Relaxed structures from a DFT study of the etch step (*N)(*O)2Si(OH) + H2O(g) → (*O)2Si(OH)2 + *NH (H2O breaking the Si-N back bond) on amorphous Si2N2O with 1.7 NH2, 3.4 OH and 3.4 NH per nm²

They can include metastable forms, forms that only their symmetry keeps from distorting, and reference structures, such as a clean host or a free molecule. Many lattices were held, and may come from another functional. Learned potentials proposed many of the starting structures, and made any amorphous part.

A slab (25 H, 37 N, 20 O and 35 Si atoms), relaxed in r2SCAN+rVV10 with the first 43 atoms held:
117
Lattice="10.922 0 0 0.0679 10.7905 0 0 0 25" pbc="T T F"
H 0.708 9.594 6
H 10.115 7.177 6.79
N 0.896 10.101 6.853
H 7.609 5.787 6.981
H 4.85 7.588 7.139
H 3.106 3.447 7.18
H 0.412 4.178 7.151
H 6.426 8.573 7.28
H 3.903 5.499 7.486
H 7.761 3.693 7.649
O 9.733 1.228 7.785
H 4.053 0.94 7.923
N 7.094 8.241 7.956
Si 10.594 10.637 7.956
N 2.712 3.195 8.079
Si 4.576 6.609 8.206
Si 7.427 6.565 8.23
Si 10.137 7.73 8.165
N 9.49 9.339 8.226
N 7.232 0.273 8.261
Si 1.631 9.395 8.302
H 3.095 9.39 8.338
N 7.762 3.069 8.437
Si 1.142 3.917 8.402
H 6.286 0.528 8.525
Si 8.35 1.501 8.583
N 0.922 7.84 8.628
Si 3.59 1.934 8.909
Si 7.85 9.495 8.861
N 6.018 6.035 9.082
N 8.939 6.819 9.06
N 0.775 10.541 9.269
N 3.588 7.161 9.469
O 0.424 2.97 9.571
N 1.164 5.246 9.554
Si 1.85 6.815 9.665
O 4.874 2.335 9.835
O 2.588 1.441 10.069
Si 8.107 3.356 10.133
N 8.503 1.684 10.305
N 9.365 4.446 10.44
Si 9.002 6.091 10.548
Si 0.161 4.258 10.594
Si 1.457 0.44 10.61
N 7.652 9.658 10.607
Si 6.163 5.465 10.729
N 6.688 3.829 10.955
Si 3.83 7.168 11.186
Si 7.766 0.538 11.254
Si 5.559 2.575 11.292
O 10.336 6.608 11.292
N 2.099 7.252 11.347
O 2.45 10.03 11.264
N 7.525 6.306 11.391
O 4.795 5.886 11.496
N 0.439 1.039 11.899
N 6.266 1.115 11.966
O 4.391 8.361 12.138
Si 1.803 8.779 12.063
N 0.133 9.108 12.079
O 4.586 3.386 12.288
N 0.414 4.019 12.327
Si 7.963 9.202 12.307
N 8.796 10.723 12.531
Si 10.424 7.638 12.556
Si 10.464 10.613 12.687
Si 0.841 2.422 12.878
Si 8.006 6.407 13.035
N 8.824 7.911 12.975
N 2.462 2.245 13.331
Si 5.919 0.161 13.426
N 6.626 9.318 13.385
Si 3.697 3.381 13.619
Si 10.748 5.074 13.725
N 0.363 6.743 13.707
N 2.309 8.678 13.712
Si 3.983 8.967 13.651
N 4.312 10.669 13.722
N 8.982 5.16 13.785
O 3.212 4.816 14.168
O 10.924 2.14 14.283
N 6.848 6.441 14.275
O 10.696 10.469 14.322
Si 3.268 1.125 14.386
O 6.63 0.937 14.7
Si 6.443 8.094 14.677
N 4.426 2.382 14.823
Si 1.379 7.673 14.774
O 6.857 3.658 14.866
Si 7.679 5.064 14.99
N 4.778 8.215 14.951
Si 0.362 0.857 15.226
N 0.62 4.564 15.154
Si 6.046 2.328 15.321
H 4.246 7.469 15.401
N 2.05 0.616 15.474
Si 2.243 5.015 15.508
H 10.778 9.089 15.518
H 0.329 3.687 15.556
N 2.363 6.697 15.779
O 0.52 8.496 15.9
O 7.411 8.471 15.949
H 7.633 9.405 16.028
H 2.305 10.576 16.03
O 10.499 0.929 16.645
N 7.972 5.322 16.644
O 2.689 4.161 16.799
H 2.187 6.93 16.753
H 8.432 6.19 16.897
O 6.269 2.255 16.954
H 3.587 4.361 17.153
H 8.312 4.554 17.207
H 0.119 1.105 17.417
H 6.073 1.412 17.372
H 5.887 5.236 17.458
H 5.556 3.777 17.707
O 5.169 4.668 17.781

A slab (25 H, 37 N, 20 O and 35 Si atoms), relaxed in r2SCAN+rVV10 with the first 43 atoms held:
117
Lattice="10.922 0 0 0.0679 10.7905 0 0 0 25" pbc="T T F"
H 0.708 9.594 6
H 10.115 7.177 6.79
N 0.896 10.101 6.853
H 7.609 5.787 6.981
H 4.85 7.588 7.139
H 3.106 3.447 7.18
H 0.412 4.178 7.151
H 6.426 8.573 7.28
H 3.903 5.499 7.486
H 7.761 3.693 7.649
O 9.733 1.228 7.785
H 4.053 0.94 7.923
N 7.094 8.241 7.956
Si 10.594 10.637 7.956
N 2.712 3.195 8.079
Si 4.576 6.609 8.206
Si 7.427 6.565 8.23
Si 10.137 7.73 8.165
N 9.49 9.339 8.226
N 7.232 0.273 8.261
Si 1.631 9.395 8.302
H 3.095 9.39 8.338
N 7.762 3.069 8.437
Si 1.142 3.917 8.402
H 6.286 0.528 8.525
Si 8.35 1.501 8.583
N 0.922 7.84 8.628
Si 3.59 1.934 8.909
Si 7.85 9.495 8.861
N 6.018 6.035 9.082
N 8.939 6.819 9.06
N 0.775 10.541 9.269
N 3.588 7.161 9.469
O 0.424 2.97 9.571
N 1.164 5.246 9.554
Si 1.85 6.815 9.665
O 4.874 2.335 9.835
O 2.588 1.441 10.069
Si 8.107 3.356 10.133
N 8.503 1.684 10.305
N 9.365 4.446 10.44
Si 9.002 6.091 10.548
Si 0.161 4.258 10.594
Si 1.46 0.439 10.607
N 7.637 9.654 10.608
Si 6.159 5.46 10.724
N 6.684 3.827 10.948
Si 7.753 0.535 11.237
Si 3.839 7.168 11.185
Si 5.563 2.57 11.304
O 10.342 6.595 11.29
N 2.109 7.254 11.347
O 2.46 10.038 11.269
N 7.517 6.31 11.378
O 4.786 5.87 11.491
N 0.418 1.032 11.879
N 6.27 1.112 11.959
N 0.141 9.103 12.047
O 4.423 8.363 12.128
Si 1.813 8.781 12.059
N 0.411 4 12.331
Si 7.95 9.222 12.325
O 4.663 3.351 12.392
Si 10.424 7.644 12.539
N 8.79 10.737 12.513
Si 10.449 10.6 12.646
Si 0.852 2.393 12.868
N 8.823 7.922 12.949
Si 7.987 6.429 13.014
N 2.483 2.179 13.233
Si 5.964 0.234 13.473
N 6.655 9.371 13.455
Si 3.658 3.356 13.637
Si 4.024 8.981 13.641
Si 10.742 5.083 13.691
N 8.99 5.193 13.746
N 0.371 6.754 13.691
N 2.338 8.681 13.704
N 4.361 10.689 13.752
O 3.112 4.802 14.104
O 0.086 2.086 14.315
N 6.868 6.481 14.28
O 10.652 10.416 14.281
Si 3.222 1.078 14.373
O 6.698 1.113 14.645
Si 6.459 8.126 14.73
Si 1.395 7.671 14.756
N 4.119 2.41 14.986
Si 7.787 5.175 15.031
N 4.783 8.225 14.956
O 6.869 3.824 15.086
Si 0.379 0.745 15.19
N 0.55 4.584 15.157
N 2.036 0.47 15.434
H 4.265 7.454 15.376
H 0.246 3.695 15.527
Si 2.194 5.001 15.474
H 10.733 9.017 15.543
Si 7.151 2.31 15.632
H 4.832 2.443 15.696
N 2.349 6.668 15.771
O 0.538 8.485 15.895
H 2.293 10.369 15.881
O 8.71 2.357 15.996
O 7.349 8.504 16.047
H 9.198 1.628 16.419
H 7.796 7.733 16.438
H 3.195 3.348 16.463
N 8.414 5.624 16.559
H 9.424 5.731 16.581
O 10.57 0.703 16.66
H 2.215 6.92 16.745
O 2.705 4.139 16.751
O 6.217 2.177 16.985
H 6.1 1.28 17.312
H 0.224 0.863 17.414
H 8.123 5.086 17.365

A slab (25 H, 37 N, 20 O and 35 Si atoms), relaxed in r2SCAN+rVV10 with the first 43 atoms held:
117
Lattice="10.922 0 0 0.0679 10.7905 0 0 0 25" pbc="T T F"
H 0.708 9.594 6
H 10.115 7.177 6.79
N 0.896 10.101 6.853
H 7.609 5.787 6.981
H 4.85 7.588 7.139
H 3.106 3.447 7.18
H 0.412 4.178 7.151
H 6.426 8.573 7.28
H 3.903 5.499 7.486
H 7.761 3.693 7.649
O 9.733 1.228 7.785
H 4.053 0.94 7.923
N 7.094 8.241 7.956
Si 10.594 10.637 7.956
N 2.712 3.195 8.079
Si 4.576 6.609 8.206
Si 7.427 6.565 8.23
Si 10.137 7.73 8.165
N 9.49 9.339 8.226
N 7.232 0.273 8.261
Si 1.631 9.395 8.302
H 3.095 9.39 8.338
N 7.762 3.069 8.437
Si 1.142 3.917 8.402
H 6.286 0.528 8.525
Si 8.35 1.501 8.583
N 0.922 7.84 8.628
Si 3.59 1.934 8.909
Si 7.85 9.495 8.861
N 6.018 6.035 9.082
N 8.939 6.819 9.06
N 0.775 10.541 9.269
N 3.588 7.161 9.469
O 0.424 2.97 9.571
N 1.164 5.246 9.554
Si 1.85 6.815 9.665
O 4.874 2.335 9.835
O 2.588 1.441 10.069
Si 8.107 3.356 10.133
N 8.503 1.684 10.305
N 9.365 4.446 10.44
Si 9.002 6.091 10.548
Si 0.161 4.258 10.594
Si 1.457 0.441 10.607
N 7.65 9.658 10.614
Si 6.161 5.464 10.727
N 6.687 3.827 10.955
Si 3.835 7.177 11.189
Si 7.764 0.537 11.255
Si 5.569 2.562 11.289
O 10.336 6.604 11.294
N 2.103 7.255 11.348
O 2.45 10.036 11.271
N 7.522 6.309 11.38
O 4.794 5.888 11.497
N 0.427 1.04 11.882
N 6.265 1.107 11.969
O 4.392 8.374 12.144
Si 1.804 8.78 12.066
N 0.132 9.105 12.067
O 4.594 3.359 12.296
N 0.414 4.019 12.325
Si 7.952 9.216 12.331
N 8.797 10.732 12.537
Si 10.416 7.642 12.552
Si 10.463 10.61 12.674
Si 0.821 2.414 12.866
Si 7.989 6.417 13.023
N 8.817 7.915 12.971
N 2.44 2.231 13.323
N 6.633 9.346 13.438
Si 5.924 0.192 13.466
Si 3.668 3.376 13.589
Si 10.736 5.077 13.707
N 0.359 6.745 13.705
N 2.308 8.683 13.717
Si 3.987 8.984 13.663
N 8.977 5.163 13.758
N 4.306 10.695 13.755
O 3.163 4.831 14.078
O 10.894 2.143 14.266
N 6.834 6.444 14.253
O 10.729 10.459 14.3
Si 3.236 1.133 14.415
O 6.594 1.048 14.696
Si 6.444 8.093 14.716
Si 1.371 7.682 14.772
N 4.34 2.441 14.889
O 6.745 3.751 14.873
Si 7.692 5.071 14.972
N 4.773 8.225 14.958
Si 0.323 0.866 15.23
N 0.602 4.568 15.155
Si 5.992 2.392 15.386
Si 2.238 5.026 15.436
H 4.247 7.485 15.419
N 2.009 0.69 15.524
H 0.346 3.656 15.505
H 10.768 9.081 15.535
N 2.346 6.683 15.783
O 0.502 8.474 15.907
O 7.363 8.451 16.016
H 2.286 10.784 16.232
H 3.287 3.33 16.36
H 7.818 7.682 16.39
N 8.291 5.363 16.536
H 9.545 0.803 16.67
O 10.498 0.944 16.66
O 2.87 4.159 16.679
H 9.296 5.37 16.66
H 2.156 6.913 16.754
O 6.179 2.244 16.988
H 7.813 4.964 17.33
H 5.959 3.051 17.488
H 4.43 4.724 17.467
O 5.355 4.802 17.78
H 5.299 5.258 18.625

A slab (25 H, 37 N, 20 O and 35 Si atoms), relaxed in r2SCAN+rVV10 with the first 43 atoms held:
117
Lattice="10.922 0 0 0.0679 10.7905 0 0 0 25" pbc="T T F"
H 0.708 9.594 6
H 10.115 7.177 6.79
N 0.896 10.101 6.853
H 7.609 5.787 6.981
H 4.85 7.588 7.139
H 3.106 3.447 7.18
H 0.412 4.178 7.151
H 6.426 8.573 7.28
H 3.903 5.499 7.486
H 7.761 3.693 7.649
O 9.733 1.228 7.785
H 4.053 0.94 7.923
N 7.094 8.241 7.956
Si 10.594 10.637 7.956
N 2.712 3.195 8.079
Si 4.576 6.609 8.206
Si 7.427 6.565 8.23
Si 10.137 7.73 8.165
N 9.49 9.339 8.226
N 7.232 0.273 8.261
Si 1.631 9.395 8.302
H 3.095 9.39 8.338
N 7.762 3.069 8.437
Si 1.142 3.917 8.402
H 6.286 0.528 8.525
Si 8.35 1.501 8.583
N 0.922 7.84 8.628
Si 3.59 1.934 8.909
Si 7.85 9.495 8.861
N 6.018 6.035 9.082
N 8.939 6.819 9.06
N 0.775 10.541 9.269
N 3.588 7.161 9.469
O 0.424 2.97 9.571
N 1.164 5.246 9.554
Si 1.85 6.815 9.665
O 4.874 2.335 9.835
O 2.588 1.441 10.069
Si 8.107 3.356 10.133
N 8.503 1.684 10.305
N 9.365 4.446 10.44
Si 9.002 6.091 10.548
Si 0.161 4.258 10.594
Si 1.457 0.44 10.608
N 7.652 9.656 10.612
Si 6.161 5.464 10.727
N 6.687 3.827 10.954
Si 3.833 7.175 11.189
Si 7.767 0.535 11.253
Si 5.569 2.564 11.288
O 10.336 6.604 11.294
N 2.102 7.255 11.348
O 2.449 10.034 11.271
N 7.522 6.306 11.381
O 4.793 5.886 11.496
N 0.431 1.041 11.886
N 6.265 1.105 11.962
O 4.39 8.37 12.146
Si 1.802 8.779 12.066
N 0.13 9.105 12.068
O 4.601 3.361 12.301
N 0.413 4.02 12.326
Si 7.954 9.211 12.327
N 8.797 10.729 12.536
Si 10.415 7.641 12.554
Si 10.464 10.611 12.675
Si 0.826 2.418 12.869
Si 7.987 6.409 13.026
N 8.815 7.91 12.971
N 2.447 2.237 13.325
Si 5.923 0.18 13.446
N 6.63 9.339 13.425
Si 3.672 3.384 13.594
Si 10.734 5.08 13.713
N 0.359 6.747 13.706
N 2.306 8.684 13.718
Si 3.984 8.98 13.663
N 4.308 10.693 13.748
N 8.975 5.163 13.769
O 3.167 4.832 14.092
O 10.907 2.143 14.273
N 6.824 6.44 14.252
O 10.728 10.461 14.301
Si 3.245 1.134 14.406
O 6.602 1.031 14.682
Si 6.443 8.092 14.711
Si 1.369 7.682 14.775
N 4.361 2.44 14.884
O 6.805 3.735 14.911
Si 7.702 5.1 15.006
N 4.774 8.234 14.963
Si 0.338 0.862 15.228
N 0.6 4.573 15.157
Si 6.013 2.392 15.349
H 4.252 7.49 15.426
N 2.024 0.676 15.515
H 0.342 3.666 15.519
Si 2.236 5.027 15.451
H 10.761 9.079 15.534
N 2.345 6.687 15.784
O 0.503 8.483 15.907
O 7.373 8.469 15.999
H 2.294 10.737 16.192
H 3.332 3.38 16.415
H 7.842 7.703 16.367
N 8.33 5.47 16.535
H 9.571 0.775 16.669
O 10.52 0.933 16.664
O 2.838 4.17 16.703
H 9.327 5.393 16.687
H 2.172 6.919 16.758
O 6.211 2.287 16.977
H 6.096 1.418 17.37
H 4.611 5.051 17.39
H 7.779 5.302 17.366
O 5.574 5.027 17.487
H 5.756 4.084 17.621

A slab (25 H, 37 N, 20 O and 35 Si atoms), relaxed in r2SCAN+rVV10 with the first 43 atoms held:
117
Lattice="10.922 0 0 0.0679 10.7905 0 0 0 25" pbc="T T F"
H 0.708 9.594 6
H 10.115 7.177 6.79
N 0.896 10.101 6.853
H 7.609 5.787 6.981
H 4.85 7.588 7.139
H 3.106 3.447 7.18
H 0.412 4.178 7.151
H 6.426 8.573 7.28
H 3.903 5.499 7.486
H 7.761 3.693 7.649
O 9.733 1.228 7.785
H 4.053 0.94 7.923
N 7.094 8.241 7.956
Si 10.594 10.637 7.956
N 2.712 3.195 8.079
Si 4.576 6.609 8.206
Si 7.427 6.565 8.23
Si 10.137 7.73 8.165
N 9.49 9.339 8.226
N 7.232 0.273 8.261
Si 1.631 9.395 8.302
H 3.095 9.39 8.338
N 7.762 3.069 8.437
Si 1.142 3.917 8.402
H 6.286 0.528 8.525
Si 8.35 1.501 8.583
N 0.922 7.84 8.628
Si 3.59 1.934 8.909
Si 7.85 9.495 8.861
N 6.018 6.035 9.082
N 8.939 6.819 9.06
N 0.775 10.541 9.269
N 3.588 7.161 9.469
O 0.424 2.97 9.571
N 1.164 5.246 9.554
Si 1.85 6.815 9.665
O 4.874 2.335 9.835
O 2.588 1.441 10.069
Si 8.107 3.356 10.133
N 8.503 1.684 10.305
N 9.365 4.446 10.44
Si 9.002 6.091 10.548
Si 0.161 4.258 10.594
Si 1.458 0.439 10.608
N 7.653 9.658 10.61
Si 6.163 5.465 10.729
N 6.687 3.827 10.955
Si 3.83 7.169 11.191
Si 7.767 0.536 11.254
Si 5.569 2.564 11.288
O 10.337 6.605 11.292
N 2.1 7.254 11.348
O 2.452 10.033 11.268
N 7.525 6.307 11.39
O 4.793 5.882 11.496
N 0.429 1.04 11.884
N 6.266 1.107 11.968
Si 1.805 8.781 12.067
N 0.133 9.107 12.067
O 4.383 8.359 12.155
O 4.599 3.355 12.301
N 0.414 4.022 12.323
Si 7.958 9.209 12.319
N 8.795 10.729 12.536
Si 10.426 7.639 12.552
Si 10.463 10.611 12.675
Si 0.822 2.421 12.864
Si 8.01 6.417 13.031
N 8.827 7.917 12.97
N 2.443 2.231 13.319
Si 5.911 0.165 13.438
N 6.626 9.328 13.405
Si 3.668 3.375 13.593
Si 10.742 5.075 13.723
N 0.361 6.743 13.708
N 2.294 8.687 13.722
Si 3.971 8.967 13.671
N 4.298 10.68 13.738
N 8.981 5.162 13.775
O 3.181 4.825 14.091
O 10.896 2.147 14.261
N 6.862 6.456 14.273
O 10.711 10.468 14.305
Si 3.234 1.12 14.395
O 6.58 0.982 14.71
Si 6.434 8.09 14.702
O 6.812 3.68 14.793
Si 1.361 7.68 14.787
N 4.354 2.418 14.88
Si 7.67 5.059 14.973
N 4.774 8.238 14.97
N 0.631 4.559 15.144
Si 0.331 0.873 15.221
Si 6.006 2.379 15.329
N 2.014 0.665 15.506
Si 2.257 5.029 15.455
H 4.311 7.491 15.487
H 10.759 9.091 15.521
H 0.338 3.693 15.569
N 2.34 6.687 15.772
O 0.495 8.497 15.907
O 7.401 8.428 15.984
H 2.271 10.695 16.153
H 3.355 3.381 16.408
H 7.251 9.286 16.389
H 9.552 0.928 16.645
N 8.001 5.225 16.627
O 10.512 0.976 16.658
O 2.871 4.173 16.703
H 2.329 6.953 16.75
O 6.268 2.399 16.945
H 8.577 5.997 16.936
O 5.129 6.1 17.145
H 8.135 4.399 17.194
H 4.57 5.316 17.226
H 6.045 5.779 17.178
H 5.838 1.73 17.483

A slab (25 H, 37 N, 20 O and 35 Si atoms), relaxed in r2SCAN+rVV10 with the first 43 atoms held:
117
Lattice="10.922 0 0 0.0679 10.7905 0 0 0 25" pbc="T T F"
H 0.708 9.594 6
H 10.115 7.177 6.79
N 0.896 10.101 6.853
H 7.609 5.787 6.981
H 4.85 7.588 7.139
H 3.106 3.447 7.18
H 0.412 4.178 7.151
H 6.426 8.573 7.28
H 3.903 5.499 7.486
H 7.761 3.693 7.649
O 9.733 1.228 7.785
H 4.053 0.94 7.923
N 7.094 8.241 7.956
Si 10.594 10.637 7.956
N 2.712 3.195 8.079
Si 4.576 6.609 8.206
Si 7.427 6.565 8.23
Si 10.137 7.73 8.165
N 9.49 9.339 8.226
N 7.232 0.273 8.261
Si 1.631 9.395 8.302
H 3.095 9.39 8.338
N 7.762 3.069 8.437
Si 1.142 3.917 8.402
H 6.286 0.528 8.525
Si 8.35 1.501 8.583
N 0.922 7.84 8.628
Si 3.59 1.934 8.909
Si 7.85 9.495 8.861
N 6.018 6.035 9.082
N 8.939 6.819 9.06
N 0.775 10.541 9.269
N 3.588 7.161 9.469
O 0.424 2.97 9.571
N 1.164 5.246 9.554
Si 1.85 6.815 9.665
O 4.874 2.335 9.835
O 2.588 1.441 10.069
Si 8.107 3.356 10.133
N 8.503 1.684 10.305
N 9.365 4.446 10.44
Si 9.002 6.091 10.548
Si 0.161 4.258 10.594
Si 1.457 0.44 10.61
N 7.652 9.658 10.607
Si 6.163 5.465 10.729
N 6.688 3.829 10.955
Si 3.831 7.169 11.186
Si 7.766 0.538 11.254
Si 5.56 2.575 11.292
O 10.336 6.608 11.292
N 2.099 7.252 11.347
O 2.45 10.03 11.263
N 7.525 6.306 11.391
O 4.795 5.887 11.496
N 0.439 1.039 11.899
N 6.266 1.115 11.966
O 4.391 8.363 12.136
Si 1.803 8.779 12.063
N 0.133 9.108 12.08
O 4.587 3.387 12.288
N 0.415 4.019 12.327
Si 7.964 9.202 12.307
N 8.797 10.723 12.532
Si 10.424 7.638 12.557
Si 10.464 10.614 12.688
Si 0.843 2.422 12.877
Si 8.007 6.406 13.034
N 8.824 7.91 12.975
N 2.463 2.245 13.33
Si 5.92 0.162 13.427
N 6.627 9.318 13.386
Si 3.697 3.381 13.619
Si 10.748 5.073 13.726
N 0.363 6.742 13.708
N 2.309 8.677 13.711
Si 3.983 8.967 13.65
N 4.312 10.669 13.724
N 8.982 5.159 13.785
O 3.212 4.816 14.168
O 10.927 2.141 14.282
N 6.847 6.44 14.274
O 10.695 10.471 14.323
Si 3.269 1.125 14.386
O 6.63 0.938 14.7
Si 6.441 8.093 14.676
N 4.427 2.383 14.822
Si 1.379 7.673 14.774
O 6.861 3.657 14.874
N 4.776 8.212 14.95
Si 7.679 5.065 14.991
Si 0.363 0.859 15.227
N 0.62 4.564 15.156
Si 6.046 2.327 15.325
H 4.244 7.464 15.396
N 2.05 0.617 15.475
Si 2.244 5.015 15.509
H 10.788 9.1 15.508
H 0.332 3.683 15.554
N 2.361 6.697 15.78
O 0.519 8.499 15.897
O 7.406 8.465 15.952
H 7.636 9.397 16.03
H 2.307 10.578 16.031
O 10.498 0.935 16.645
N 7.966 5.339 16.644
O 2.696 4.164 16.8
H 2.186 6.93 16.753
H 8.395 6.224 16.889
O 6.261 2.245 16.958
H 3.597 4.366 17.147
H 8.341 4.587 17.208
H 0.115 1.114 17.419
H 6.069 1.396 17.365
H 5.907 5.221 17.439
H 5.551 3.776 17.719
O 5.178 4.673 17.774

A slab (25 H, 37 N, 20 O and 35 Si atoms), relaxed in r2SCAN+rVV10 with the first 43 atoms held:
117
Lattice="10.922 0 0 0.0679 10.7905 0 0 0 25" pbc="T T F"
H 0.708 9.594 6
H 10.115 7.177 6.79
N 0.896 10.101 6.853
H 7.609 5.787 6.981
H 4.85 7.588 7.139
H 3.106 3.447 7.18
H 0.412 4.178 7.151
H 6.426 8.573 7.28
H 3.903 5.499 7.486
H 7.761 3.693 7.649
O 9.733 1.228 7.785
H 4.053 0.94 7.923
N 7.094 8.241 7.956
Si 10.594 10.637 7.956
N 2.712 3.195 8.079
Si 4.576 6.609 8.206
Si 7.427 6.565 8.23
Si 10.137 7.73 8.165
N 9.49 9.339 8.226
N 7.232 0.273 8.261
Si 1.631 9.395 8.302
H 3.095 9.39 8.338
N 7.762 3.069 8.437
Si 1.142 3.917 8.402
H 6.286 0.528 8.525
Si 8.35 1.501 8.583
N 0.922 7.84 8.628
Si 3.59 1.934 8.909
Si 7.85 9.495 8.861
N 6.018 6.035 9.082
N 8.939 6.819 9.06
N 0.775 10.541 9.269
N 3.588 7.161 9.469
O 0.424 2.97 9.571
N 1.164 5.246 9.554
Si 1.85 6.815 9.665
O 4.874 2.335 9.835
O 2.588 1.441 10.069
Si 8.107 3.356 10.133
N 8.503 1.684 10.305
N 9.365 4.446 10.44
Si 9.002 6.091 10.548
Si 0.161 4.258 10.594
Si 1.454 0.443 10.61
N 7.657 9.654 10.618
Si 6.16 5.465 10.727
N 6.687 3.828 10.955
Si 3.833 7.18 11.19
Si 7.769 0.534 11.254
Si 5.565 2.567 11.289
O 10.333 6.611 11.292
N 2.101 7.26 11.346
O 2.446 10.035 11.272
N 7.522 6.31 11.378
O 4.794 5.892 11.497
N 0.427 1.042 11.887
N 6.259 1.099 11.95
O 4.393 8.375 12.148
Si 1.795 8.782 12.068
N 0.125 9.111 12.078
O 4.604 3.365 12.306
N 0.416 4.018 12.324
Si 7.962 9.214 12.335
N 8.795 10.735 12.545
Si 10.418 7.641 12.556
Si 10.466 10.619 12.693
Si 0.829 2.415 12.875
Si 7.993 6.411 13.017
N 8.818 7.911 12.98
N 2.453 2.229 13.315
Si 5.913 0.183 13.433
N 6.645 9.342 13.453
Si 3.67 3.38 13.6
Si 10.745 5.072 13.709
N 0.361 6.739 13.698
N 2.298 8.683 13.718
Si 3.97 8.983 13.662
N 4.309 10.691 13.75
N 8.977 5.159 13.756
O 3.166 4.824 14.109
N 6.827 6.429 14.24
O 10.908 2.147 14.273
O 10.722 10.478 14.318
Si 3.242 1.135 14.413
O 6.613 1.059 14.646
Si 6.419 8.064 14.698
Si 1.363 7.675 14.778
N 4.355 2.434 14.884
O 6.75 3.749 14.905
Si 7.698 5.066 14.967
N 4.759 8.218 14.954
N 0.595 4.576 15.159
Si 0.334 0.881 15.263
Si 5.985 2.39 15.381
H 4.217 7.486 15.415
N 2.026 0.683 15.512
H 0.324 3.683 15.544
Si 2.236 5.016 15.474
H 10.8 9.128 15.492
H 7.756 0.335 15.845
N 2.342 6.685 15.782
O 0.473 8.473 15.888
O 7.328 8.36 16.045
H 2.24 0.034 16.262
H 7.73 7.549 16.406
H 3.334 3.397 16.527
N 8.257 5.388 16.545
O 8.047 0.095 16.746
O 10.551 0.96 16.693
O 2.792 4.172 16.739
H 9.259 5.502 16.656
H 9.624 0.619 16.786
H 2.207 6.926 16.759
H 7.923 9.926 16.762
O 6.17 2.222 16.98
H 6.727 1.476 17.259
H 7.876 4.856 17.316
